Computed values

Calculations on Y4NiPd2PtAs4 in Pm with r²SCAN yield a mean distance from Ni to its 3 nearest neighbours of 2.367 Å and a mean distance from Pt to its 3 nearest neighbours of 2.458 Å.